ωB97M-V/SMD//B3LYP-D4 run on the second transition state in the aqueous cleavage of the Si-C bond of Si(OH)3-CH2SiH3 (a cluster model of SiC or SiCO) by HF2⁻, 2 further explicit waters, etchant at 1 mol/L, associative path; at this point: Si-C breaks and H transfer finished: Si-C Wiberg bond order (bond to the leaving group) = 0.13, intrinsic atomic orbital (IAO) charge on the Si center = 1.96 e, intrinsic atomic orbital (IAO) charge of the departing carbon = -1.23 e
ωB97M-V/SMD//B3LYP-D4 run on first transition state in the aqueous cleavage of the Si-C bond of Si(CH2SiH3)(OH)2-CH2SiH3 (a cluster model of SiC or SiCO) by OH⁻, 3 further explicit waters, etchant at 1 mol/L, associative path; at this point: Si-O forms finished: Si-C Wiberg bond order (bond to the leaving group) = 0.75, intrinsic atomic orbital (IAO) charge on the Si center = 1.67 e, intrinsic atomic orbital (IAO) charge of the departing carbon = -1.10 e, bond order (Wiberg) of the nascent Si–O bond = 0.27
ωB97M-V/SMD//B3LYP-D4 run on second transition state in the aqueous cleavage of the Si-C bond of Si(OH)3-CH(SiH3)2 (a cluster model of SiC or SiCO) by water, 3 further explicit waters, in pure water, associative path; at this point: Si-C breaks and 3 H transfers finished: Si-C Wiberg bond order (bond to the leaving group) = 0.16, intrinsic atomic orbital (IAO) charge on the Si center = 1.90 e, intrinsic atomic orbital (IAO) charge of the departing carbon = -1.39 e
ωB97M-V/SMD//B3LYP-D4 run on the second transition state in the aqueous oxidation of the Si-C bond of Si(OH)3-CH3 (a cluster model of a low-k organosilicate) by H2O2 with F⁻, 3 further explicit waters, etchant at 1 mol/L, its parts already together, multistep oxidation; at this point: C-O forms, Si-C breaks, O-O breaks and H transfer (remark: probably too high, as this functional overestimates saddles with a long O-O bond) finished: Si-C Wiberg bond order (bond to the leaving group) = 0.46, intrinsic atomic orbital (IAO) charge on the Si center = 1.82 e, intrinsic atomic orbital (IAO) charge of the departing carbon = -0.77 e
ωB97M-V/SMD//B3LYP-D4 run on second transition state in the aqueous cleavage of the Si-C bond of Si(OH)3-C≡CH (a cluster model of a low-k film, as made or after a plasma) by F⁻, 3 further explicit waters, etchant at 1 mol/L, associative path; at this point: Si-C breaks finished: Si-C Wiberg bond order (bond to the leaving group) = 0.20, intrinsic atomic orbital (IAO) charge on the Si center = 1.93 e, intrinsic atomic orbital (IAO) charge of the departing carbon = -0.56 e
ωB97M-V/SMD//B3LYP-D4 run on the intermediate in the aqueous cleavage of the Si-C bond of Si(OH)3-CH=CH2 (a cluster model of a low-k film, as made or after a plasma) by F⁻, 3 further explicit waters, etchant at 1 mol/L, associative path; at this point: adduct finished: Si-C Wiberg bond order (bond to the leaving group) = 0.73, intrinsic atomic orbital (IAO) charge on the Si center = 1.80 e, intrinsic atomic orbital (IAO) charge of the departing carbon = -0.59 e, Wiberg index of the Si–F bond just formed = 0.43
ωB97M-V/SMD//B3LYP-D4 run on second transition state in the aqueous cleavage of the Si-C bond of Si(OH)3-CH2OH (a cluster model of a low-k film, as made or after a plasma) by HF2⁻, 3 further explicit waters, etchant at 1 mol/L, associative path; at this point: Si-C breaks and H transfer finished: Si-C Wiberg bond order (bond to the leaving group) = 0.34, intrinsic atomic orbital (IAO) charge on the Si center = 1.87 e, intrinsic atomic orbital (IAO) charge of the departing carbon = -0.51 e
ωB97M-V/SMD//B3LYP-D4 run on first transition state in the aqueous cleavage of the Si-C bond of Si(OH)3-CH2SiH3 (a cluster model of SiC or SiCO) by water (helped by ethylenediamine), 3 further explicit waters, etchant at 1 mol/L, associative path; at this point: Si-O forms and H transfer finished: Si-C Wiberg bond order (bond to the leaving group) = 0.75, intrinsic atomic orbital (IAO) charge on the Si center = 1.76 e, intrinsic atomic orbital (IAO) charge of the departing carbon = -1.10 e, bond order (Wiberg) of the nascent Si–O bond = 0.37
ωB97M-V/SMD//B3LYP-D4 run on the first transition state in the aqueous cleavage of the Si-C bond of SiF3-CH3 (a cluster model of a low-k organosilicate) by HF2⁻, 3 further explicit waters, etchant at 1 mol/L, associative path; at this point: Si-F forms finished: Si-C Wiberg bond order (bond to the leaving group) = 0.84, intrinsic atomic orbital (IAO) charge on the Si center = 1.98 e, intrinsic atomic orbital (IAO) charge of the departing carbon = -0.94 e, bond order (Wiberg) of the nascent Si–F bond = 0.17
ωB97M-V/SMD//B3LYP-D4 run on intermediate in the aqueous cleavage of the Si-C bond of SiF-CH2 at a corner of the cage Si4(CH2)6, whose other corners bear H (a cluster model of SiC) by OH⁻, 3 further explicit waters, etchant at 1 mol/L, associative path; at this point: adduct finished: Si-C Wiberg bond order (bond to the leaving group) = 0.67, intrinsic atomic orbital (IAO) charge on the Si center = 1.57 e, intrinsic atomic orbital (IAO) charge of the departing carbon = -1.11 e, Wiberg index of the Si–O bond just formed = 0.65
ωB97M-V/SMD//B3LYP-D4 run on the intermediate in the aqueous cleavage of the Si-C bond of Si(OH)3-CH3 (a cluster model of a low-k organosilicate) by OH⁻ with N(CH3)4⁺, 3 further explicit waters, etchant at 1 mol/L, its parts already together, associative path; at this point: adduct finished: Si-C Wiberg bond order (bond to the leaving group) = 0.74, intrinsic atomic orbital (IAO) charge on the Si center = 1.77 e, intrinsic atomic orbital (IAO) charge of the departing carbon = -0.92 e
ωB97M-V/SMD//B3LYP-D4 run on intermediate in the aqueous cleavage of the Si-C bond of SiF-CH2 at a corner of the cage Si4(CH2)6, whose other corners bear H (a cluster model of SiC) by HF, 3 further explicit waters, etchant at 1 mol/L, associative path; at this point: adduct finished: Si-C Wiberg bond order (bond to the leaving group) = 0.67, intrinsic atomic orbital (IAO) charge on the Si center = 1.63 e, intrinsic atomic orbital (IAO) charge of the departing carbon = -1.10 e
ωB97M-V/SMD//B3LYP-D4 run on SiF₃–CH₂SiH₃ in aqueous solution, reactant state, dash marks the bond to be attacked finished: Si-C Wiberg bond order (bond to the leaving group) = 0.83, intrinsic atomic orbital (IAO) charge on the Si center = 2.04 e, intrinsic atomic orbital (IAO) charge of the departing carbon = -1.17 e, E_HOMO = -11.621 eV, LUMO level (possibly a diffuse orbital) = 0.844 eV
ωB97M-V/SMD//B3LYP-D4 run on intermediate in the aqueous cleavage of the Si-C bond of Si(OH)3-CH2SiH3 (a cluster model of SiC or SiCO) by F⁻, 2 further explicit waters, etchant at 1 mol/L, associative path; at this point: adduct finished: Si-C Wiberg bond order (bond to the leaving group) = 0.72, intrinsic atomic orbital (IAO) charge on the Si center = 1.82 e, intrinsic atomic orbital (IAO) charge of the departing carbon = -1.12 e, Wiberg index of the Si–F bond just formed = 0.44
ωB97M-V/SMD//B3LYP-D4 run on second intermediate in the aqueous cleavage of the Si-C bond of SiF3-CH(SiH3)2 (a cluster model of SiC or SiCO) by HF2⁻, 3 further explicit waters, etchant at 1 mol/L, associative path; at this point: adduct finished: Si-C Wiberg bond order (bond to the leaving group) = 0.64, intrinsic atomic orbital (IAO) charge on the Si center = 1.91 e, intrinsic atomic orbital (IAO) charge of the departing carbon = -1.28 e
ωB97M-V/SMD//B3LYP-D4 run on the first transition state in the aqueous cleavage of the Si-C bond of Si(OSiH3)3-CH3 (a cluster model of a low-k organosilicate) by OH⁻, 3 further explicit waters, etchant at 1 mol/L, associative path; at this point: Si-O forms finished: Si-C Wiberg bond order (bond to the leaving group) = 0.81, intrinsic atomic orbital (IAO) charge on the Si center = 1.79 e, intrinsic atomic orbital (IAO) charge of the departing carbon = -0.91 e, bond order (Wiberg) of the nascent Si–O bond = 0.17